CaNb2Se6 (C2/m) | HSE06 hybrid DFT | calculated band gap 1.12 eV
tetragonal TaFeNi2 (P4/mmm) | EAM (force field) | shear modulus (Hill average) 82.48 GPa | Young's modulus (Hill average) 219.1 GPa | energy relative to the Amm2 structure 5.40 meV/atom | Poisson's ratio (Hill average) 0.328 | longitudinal speed of sound in a polycrystal 5.138 km/s | transverse speed of sound in a polycrystal 2.598 km/s
orthorhombic Li3BrI2 (Imm2) | DFT (PBEsol) | formation energy -1.46 eV/atom
rhombohedral CoPd3Pt3 (R3m) | DFT (PBEsol) | density of states within about 0.2 eV of the Fermi level 1.462 states/eV per atom | spin polarisation near the Fermi level -11.38 % | largest spin moment on one atom 2.001 μB